First-principles data

When Zr3Te4(010) surface (space group No. 65) is calculated with DFT (r2SCAN), the surface formation energy is 0.2 J m⁻².
We ran DFT (r2SCAN) on Rh4InAs3(101) surface (space group No. 6) and found that its surface formation energy is 1.3 J m⁻².
When GdCoC(001) surface (space group No. 131) is calculated with DFT (r2SCAN), the surface formation energy is 2.0 J m⁻².
When Sr3SnS4(010) surface (space group No. 65) is calculated with r²SCAN+rVV10, the surface formation energy is 0.5 J m⁻².
We ran DFT (r2SCAN) on BaBS3(112) surface (space group No. 1) and found that its surface formation energy is 0.2 J m⁻².
When Lu3Os4Si13(210) surface (space group No. 223) is calculated with DFT (r2SCAN) (remark: perhaps lowered by a distortion), the surface formation energy is 1.5 J m⁻².
We ran r²SCAN+rVV10 on Cs2WSe4(102) surface (space group No. 62) and found that its surface formation energy is 0.2 J m⁻².
We ran r²SCAN+rVV10 on chalcopyrite cadmium tin arsenide(312) surface and found that its surface formation energy is 0.8 J m⁻².
When SrBi2O6(0001) surface (space group No. 162) is calculated with DFT (r2SCAN) (remark: perhaps lowered by a distortion), the surface formation energy is 1.5 J m⁻².
When Ti3InO(001) surface (space group No. 63) is calculated with DFT (r2SCAN), the surface formation energy is 1.7 J m⁻².
We ran DFT (r2SCAN) on the (211) surface of tantalum (Ta) (space group No. 229) and found that its surface formation energy is 2.9 J m⁻². When Ta (Im-3m) is measured, the mean surface energy is 2.5 J/m² (solid at melting point).
When the (100) surface of MnFePd6 (space group P4/mmm) is calculated with DFT (r2SCAN), the surface formation energy is 1.8 J m⁻².